DFT results

Crystal & Symmetry & Theory & DOS near E$_{F}$ (about ±0.2 eV) [states/eV per atom] \\
\hline
orthorhombic ZrMoGeSi$_{3}$ & Amm2 & vdW-DF & 0.432 \\